When VNa$_3$Br$_6$ (C2, #5) is calculated with PBEsol, the density of states within about 0.4 eV of the Fermi energy is 0.409 states/eV per atom, the spin polarisation in the vicinity of the Fermi level is 100 % and the max. atomic spin moment m$_s$ is 1.888 Bohr magnetons.
We ran WC on the (100) surface of SrSnS2 (Pmn21) (10.4 Å film) (remark: doubtful) and found that its calculated minimum direct energy gap is 0.717 eV.
We ran PBEsol on a neutral vacant Fe site in Pd$_3$PtFe$_{12}$ (Im-3m, #229) (32-atom cell, from the pure elements) and found that its ΔE$_f$ is 1.61 eV.
We ran HSE12 on a Mo$_4$C$_3$(11-20) slab (R3m, #160) (4.5 Å film) and found that its calculated band gap is 0.00 eV.
We ran vdW-DF-cx on a substitutional Re impurity at the Zr site in ZrO$_2$ (Pca2$_1$, #29) (1 in 8) (remark: doubtful: it includes the strain energy of another functional's geometry) and found that its substitution energy is 8.10 eV.
When a neutral interstitial N atom in Au$_2$Ca$_3$Sr$_4$ (C2/m, #12) (27-atom cell) is calculated with HISS, the density of states within about 0.4 eV of the Fermi energy is 0.648 states/eV per atom.
When Li substituting for Mg in MgYAlGe2 (P3m1) (11.1% Li) is calculated with r2SCAN+SOC, the density of states within about 0.4 eV of the Fermi energy is 0.132 states/eV per atom.
When bulk AlAu2 (phase not stated) is measured, the band gap is 0 eV (metallic, no gap). When an AlAu$_2$(010) slab (Cmc2$_1$, #36) (4.4 Å film) is calculated with HISS, the calculated band gap is 0.00 eV.
We ran PBEsol on a substitutional Cd impurity at the Mn site in Al$_2$Ni$_2$PtCoMn$_2$ (P-4m2, #115) (1 in 8) and found that its unit cell dimension a is 3.901 Å, its lattice parameter c is 6.519 Å, its average nearest-neighbor distance at the 12-coordinate dopant site is 2.678 Å and its relative change in volume per atom is 1.559 %.
We ran PBEsol on a Pd$_4$ScAs$_2$(001) slab (P4$_2$/mnm, #136) (8.0 Å film) and found that its E$_{vac}$ − E$_F$ is 4.77 eV.
When ZrCu$_2$Tl$_2$S$_4$ (C2/m, #12) is calculated with r²SCAN, the unit cell dimension a is 13.86 Å, the lattice parameter b is 3.782 Å and the lattice parameter c is 7.695 Å.
We ran vdW-DF2 on a PdRh$_2$La$_2$(100) slab (Immm, #71) (4.6 Å film) (remark: doubtful: it includes the strain energy of another functional's geometry) and found that its surface formation energy is 0.84 J m-2.
When AlMg$_3$Pd$_4$ (Im-3m, #229) is calculated with optB88-vdW (remark: doubtful: it includes the strain energy of another functional's geometry), the formation enthalpy is -0.81 eV atom⁻¹.
When a substitutional Al impurity at the Cd site in CdNaSb (P4/nmm, #129) (1 in 8) is calculated with r2SCAN+SOC (remark: doubtful), the substitution energy is 0.60 eV.
We ran PET-OMat-S (machine-learned potential) on BiIn$_2$Sb$_3$ (P-6m2, #187) (remark: doubtful: the cell and its end members may not have kept one structure) and found that its alloy formation enthalpy from the P6/mmm parent compounds InBi$_2$ and InSb$_2$ is 3.549 meV atom⁻¹.
We ran TM on a Cd$_4$NaP$_3$(11-20) slab (R-3m, #166) (4.3 Å film) and found that its ionization potential (IP) is 3.58 eV.
When an AlCsTe$_2$(100) slab (I4/mcm, #140) (4.5 Å film) is calculated with r²SCAN, the conduction band minimum below the vacuum level is 2.42 eV.
We ran r2SCAN+D3(BJ)-ATM on the (100) surface of Sr2TaO4 (I4/mmm) (6.0 Å film) and found that its surface formation energy is 1.20 J m-2.
When NiCoP (P4/nmm, #129) is calculated with r²SCAN, the unit cell dimension a is 3.359 Å, the lattice parameter c is 5.671 Å, the mass density is 7.715 g/cm³, the ⟨d$_{NN}$⟩ is 2.144 Å and the average nearest-neighbor distance around Ni (CN = 8) is 2.309 Å.
When a neutral vacant Cd site (site 3 of 4) in Cd$_4$MgS$_3$Se$_2$ (P1, #1) (30-atom cell) is calculated with HSE06, the calculated widest DOS gap near the Fermi level E$_F$ is 1.371 eV, the calculated HOMO-LUMO energy gap ΔE$_{HL}$ is 0.173 eV, the total magnetization of the cell is 2 Bohr magnetons and the max. atomic spin moment m$_s$ is 0.498 Bohr magnetons.
We ran HSE06 on Cl substituting for B in Y2Ru2BSi2 (C2/m) (1 in 4) (remark: doubtful: it includes the strain energy of another functional's geometry) and found that its substitution energy is 1.35 eV.
We ran r²SCAN on a Sn$_3$Pd$_2$Y$_3$(10-10) slab (P-62m, #189) (19.6 Å film) (remark: doubtful) and found that its density of states within about 0.2 eV of the Fermi energy is 0.569 states/eV per atom.
We ran r²SCAN on a (010) thin film of ScSr$_2$SbO$_6$ (about 11 Å thick, with S for the outermost O) and found that its calculated minimum direct energy gap is 1.514 eV.
When Sn substituting for Al in Ti2Fe2RhPtAl2 (P-4m2) (1 in 8) is calculated with r²SCAN, the density of states within about 0.4 eV of the Fermi energy is 0.413 states/eV per atom, the spin polarisation in the vicinity of the Fermi level is 46.75 %, the total magnetization of the cell is 5.028 Bohr magnetons and the max. atomic spin moment m$_s$ is 1.486 Bohr magnetons.